Simulation summary

Formula & Space group & Case & Theory & Density of states within about 0.2 eV of the Fermi level [states/eV per atom] \\
\hline
Ag1 Zr5(1 0 1) surface & P4/mmm, #123 & 6.1 Å film & r2SCAN & 1.387 \\